Calculated properties

ScAlS2Se [P2/m, monoclinic] by GGA-PBEsol → mean Al-site bond distance (CN = 4) 2.327 Å
Al4PAs3 [Cm] by r²SCAN → mean Al-site bond distance (CN = 4) 2.436 Å
ordered AlTe0.25Se0.25S0.5 [Pm, no. 6] by GGA-PBEsol → mean Al-site bond distance (CN = 4) 2.466 Å
MgAl2S2Se2 [C2] by GGA-PBEsol → mean Al-site bond distance (CN = 4) 2.332 Å
Al$_4$PSb$_2$As [Pm] by GGA-PBEsol → mean Al-site bond distance (CN = 4) 2.544 Å
La$_2$LuAlO$_6$ [Cm] by GGA-PBE → mean Al-site bond distance (CN = 4) 1.932 Å
AlGa$_3$PAs$_3$ [Pm] by GGA-PBEsol → mean Al-site bond distance (CN = 4) 2.430 Å